K₂Mg[B₆O₇(OH)₆]₂·4H₂O in P-1 by r²SCAN → elastic stiffness C11 47.0 GPa, elastic stiffness C12 15.3 GPa, elastic stiffness C13 17.1 GPa, elastic stiffness C22 56.1 GPa, elastic stiffness C23 17.3 GPa, elastic stiffness C33 48.6 GPa
Ca₂FeVO₆ in P2₁/c by HSE → calculated band gap 2.55 eV
MgCoIn4 in I4/mcm by r²SCAN → mass density 7.05 g/cm³
C₇H₆CuIN₄ in C2 by r2SCAN+rVV10 → density of states effective mass for electrons 14 m_0, N_c at 300 K 1.2e+21 cm⁻³, energy separation to the next conduction band 0.01 eV, effective mass (holes) 10 m_0, hole DOS effective mass 8.2 m_0, effective density of states in the valence band at 300 K 5.9e+20 cm⁻³
NbNi4Rh in F-43m by r2SCAN + spin-orbit coupling → μ_orb of Nb (spins ∥ a) -0.003 Bohr magnetons, μ_orb of Ni (spins ∥ a) 0.019 Bohr magnetons, μ_orb of Rh (spins ∥ a) 0.046 Bohr magnetons
GdS₂Br₂ in P-1 by r2SCAN+rVV10 → electron occupation of the 5d subshell per gadolinium atom 1.8, electron occupation of the 4f subshell per gadolinium atom 7.1, occupied Gd 4f band center relative to the valence band maximum -4.07 eV, electron occupation of the 3p subshell per sulfur atom 4.1, electron occupation of the 4p subshell per bromine atom 5.4, occupied Br 4p band center relative to the valence band maximum -1.82 eV
Sc₆Sb₅Se in C2/m by r²SCAN → elastic stiffness C11 128 GPa, elastic stiffness C12 38.7 GPa, elastic stiffness C13 50.0 GPa, elastic stiffness C22 129 GPa, elastic stiffness C23 50.4 GPa, elastic stiffness C33 116 GPa
MoCo in R-3m by r²SCAN → cell volume per atom 13.0 Å3/atom
AgPtInO4 in Imma by r²SCAN → mean Ag Bader volume 21.0 Å^3, mean Pt Bader volume 13.2 Å^3, mean In Bader volume 12.4 Å^3, mean O Bader volume 12.0 Å^3
Rh2O3 in Pbca by r2SCAN shifted to the HSE06 gap → calculated onset energy in excess of the band gap E_g 0.08 eV, photon energy at which the direct absorption coefficient reaches 10 μm⁻¹ 2.88 eV, direct optical absorption coefficient α at λ = 589 nm 0.00 per μm, theoretical maximum power conversion efficiency of a 0.5 μm thick solar cell from direct absorption 12.3 %
CmVO₄ in I4₁/amd by r²SCAN → Cm spin moment magnitude (with SOC) 6.26 Bohr magnetons
CaPu₂Se₄ in I-42d by r2SCAN shifted to the HSE06 gap → long-wavelength refractive index 2.76, high-frequency dielectric constant ε_∞ 7.64, real refractive index (589 nm) 3.24, long-wavelength birefringence 0.020, birefringence (λ = 589 nm) 0.033, photon energy at which the direct absorption coefficient reaches 1 μm⁻¹ 2.26 eV
gold difluoride (AuF₂) in Cmce by r2SCAN+rVV10 → electron occupation of the 5d subshell per gold atom 9.2, occupied Au 5d band center relative to the valence band maximum -2.68 eV, electron occupation of the 2p subshell per fluorine atom 5.6, occupied F 2p band center relative to the valence band maximum -4.73 eV
Er₂ReC₂ in Pnma by r²SCAN → electric field gradient (EFG) V_zz at rhenium nuclei -46.4 ×10²¹ V/m², quadrupole asymmetry parameter for rhenium 0.66, magnitude of e²qQ/h at the Re site 2175 MHz, highest nuclear quadrupole resonance frequency of rhenium 609 MHz
Ga₇Sn₆ in R-3m, 119Sn Mössbauer parameters by r²SCAN → ⟨δ⟩ relative to CaSnO₃ or SnO₂ 2.84 mm/s
RaDyAgTe₃ in Cmcm by HSE (remark: 4f levels left out) → calculated band gap 1.39 eV